| compound | space group | case | functional | remark | result | observed |
|---|---|---|---|---|---|---|
| InGa3NAs3 | Pm | - | MACE-MPA-0 (machine-learned potential) | - | lowest zone-center optical phonon frequency (negative if imaginary) 55.84 cm-1 | - |
| GeSeS | P2/m, No. 10 | - | r2SCAN+D3(BJ) | - | lowest zone-center optical phonon frequency (negative if imaginary) 95.69 cm-1 | - |
| Fe3Al2Si | P4/mmm, No. 123 | - | DFT (PBEsol) | doubtful: it relaxed to a cell whose proportions differ from the given one's by over 8% | lowest zone-center optical phonon frequency (negative if imaginary) 174.2 cm-1 | - |
| Fr2NaAlF6 | Fm-3m, No. 225 | - | hybrid DFT (HSE06) | - | lowest zone-center optical phonon frequency (negative if imaginary) 63.37 cm-1 | - |
| TaPt | Pmma, No. 51 | - | DFT (r2SCAN) | - | lowest zone-center optical phonon frequency (negative if imaginary) 56.43 cm-1 | - |
| Hg3CdSeTe3 | Pmm2, No. 25 | - | DFT (PBEsol) | - | lowest zone-center optical phonon frequency (negative if imaginary) 19.04 cm-1 | - |
| Ta5V | Cmmm, No. 65 | +1.5% biaxial strain in the (010) plane | SevenNet-l3i5 (machine-learned potential) | - | lowest zone-center optical phonon frequency (negative if imaginary) 70.07 cm-1 | - |
| roquesite (CuInS2) | - | -1.5% biaxial strain in the (001) plane | DFT (r2SCAN) | - | lowest zone-center optical phonon frequency (negative if imaginary) 71.67 cm-1; isotropic average of the lattice thermal conductivity tensor at 300 K 9.633 W/(m K); basal-plane (⊥ c) lattice thermal conductivity at T = 300 K 9.309 W/(m K); c-axis κ_lat at 300 K 10.28 W/(m K); mean κ_lat of the monoisotopic crystal at T = 300 K 9.674 W/(m K) | unstrained CuInS2 (chalcopyrite, I-42d): thermal conductivity 0.037 W/(cm K), or 3.7 W/(m K) |
| ScAl2CNO | R-3m, No. 166 | +1.5% uniaxial strain along [11-20] | DFT (PBEsol) | - | lowest zone-center optical phonon frequency (negative if imaginary) 110.9 cm-1 | - |
| HfFeGa5 | P4/mmm | -3.6% uniaxial strain along [100] | HSE12s | - | lowest zone-center optical phonon frequency (negative if imaginary) 98.80 cm-1 | - |
| CdSiN2 | I-42d | +1.2% biaxial strain in the (001) plane | DFT (r2SCAN) | - | lowest zone-center optical phonon frequency (negative if imaginary) 123.4 cm-1; average high-frequency dielectric constant 5.397; isotropically averaged refractive index n(λ → ∞) 2.323; birefringence (ne − no) -0.065 | - |
| K3TaSeTe3 | R3m, No. 160 | +2.4% uniaxial strain along [1-100] | hybrid DFT (HSE06) | - | lowest zone-center optical phonon frequency (negative if imaginary) 42.62 cm-1 | - |
| Zr4CdGa | I422 | - | DFT (r2SCAN) | - | lowest zone-center optical phonon frequency (negative if imaginary) 92.16 cm-1 | - |
| In2SiS | R-3m | - | hybrid DFT (HSE06) | - | lowest zone-center optical phonon frequency (negative if imaginary) 63.26 cm-1 | - |
| RaAuSF | P4/nmm | - | PET-MAD-S 1.6 (machine-learned potential) | - | lowest zone-center optical phonon frequency (negative if imaginary) -90.64 cm-1 | - |
| Rb2AuBr | P4/mmm, No. 123 | - | BEEF-vdW | - | lowest zone-center optical phonon frequency (negative if imaginary) 37.49 cm-1 | - |